First-principles data

SnWTa2 (space group Ama2) by WC -> density of states within about 0.4 eV of the Fermi level 0.526 states/eV per atom, energy of mixing from W3Sn and Ta3Sn in the Pm-3n structure -77.88 meV/atom
Fr2Zn2Te3 (space group C2/m), (010) surface, 11.2 Å film by r²SCAN (remark: doubtful: the cell's symmetry or starting geometry may have kept it from a lower structure) -> calculated smallest direct gap 1.894 eV
Ni2PdPtFe2 (space group P4/mmm), (110) slab, 7.4 Å thick layer by HSE06 -> net magnetic moment 1.51 μB per atom
Sc2IrRu3As4 (space group C222) by M11-L -> density of states within about 0.4 eV of the Fermi level 0.491 states/eV per atom